With r2SCAN molecular dynamics, we obtain for the recoil ejection of F from the surface of F/Al(110) at a coverage of 6.7 atoms/nm² (kick along the outward normal to the F atom, which has 1 F-Al bond to the surface and is outermost, 0.90 nm² cell at 0 K, one trajectory after a recoil of 8.173 eV) a maximum restoring force F_max on F of 4.57 eV/Å, a displacement of F along the outward surface normal at the maximum restoring force of 0.45 angstrom, a zenith angle of the direction of travel as the ejected F clears the surface of 0 degrees, an E_∥ of F as it clears the surface of 0.00 eV, a kinetic energy E_k of the slab as the fluorine atom comes free of the surface of 0.51 eV and a maximum atomic displacement in the slab as the F atom clears the surface of 0.47 angstrom.
With r2SCAN molecular dynamics, we obtain for the recoil ejection of F from the surface of initially bare MgO(100), then modified (O replaced by 2 F: 2.8 per nm²) (kick along the outward normal to the F atom, which has 4 F-Mg bonds to the surface and lies 2.01 Å below the highest atom, 1.41 nm² cell at 0 K, one trajectory after a recoil of 17.41 eV) a maximum restoring force F_max on F of 7.65 eV/Å, a displacement of F along the outward surface normal at the maximum restoring force of 1.25 angstrom, a zenith angle of the direction of travel as the ejected F clears the surface of 42 degrees, an E_∥ of F as it clears the surface of 2.52 eV, a kinetic energy E_k of the slab as the fluorine atom comes free of the surface of 2.07 eV and a maximum atomic displacement in the slab as the F atom clears the surface of 1.06 angstrom.
With r2SCAN molecular dynamics, we obtain for the recoil ejection of F from the surface of HF-modified H:Si0.5Ge0.5(100)-(2×1) (3.3 added HF/nm², originally one H per dimer atom) (kick along the outward normal to the F atom, which has 1 F-Si bond to the surface and is outermost, 1.22 nm² cell at 0 K, one trajectory after a recoil of 8.195 eV) a maximum restoring force F_max on F of 4.43 eV/Å, a displacement of F along the outward surface normal at the maximum restoring force of 0.54 angstrom, a zenith angle of the direction of travel as the ejected F clears the surface of 27 degrees, an E_∥ of F as it clears the surface of 0.18 eV, a kinetic energy E_k of the slab as the fluorine atom comes free of the surface of 0.60 eV and a maximum atomic displacement in the slab as the F atom clears the surface of 1.02 angstrom.